1. SrCaNH [#74]: WC (remark: doubtful: it includes the strain energy of another functional's geometry) formation energy referenced to the Fd-3m phases of Sr2NH and Ca2NH 20.16 meV/atom